{"formula": "Zr2MnIr2NiAl2", "sg": "P-4m2", "case": "neutral Ir vacancy (site 2 of 2), 32-atom cell", "xc": "r²SCAN", "mean outward shift of the defect site's first shell of neighbours [Å]": -0.115, "largest shift of a host atom [Å]": 0.240}
{"formula": "trigonal ordered Hf₀.₈Zr₀.₂Se₁.₆Te₀.₄", "sg": "P3m1, No. 156", "case": "neutral vacancy on the Se sublattice (site 5 of 8), supercell size: 45 atoms", "xc": "r²SCAN+D3(BJ)", "mean outward shift of the defect site's first shell of neighbours [Å]": 0.335, "largest shift of a host atom [Å]": 0.359}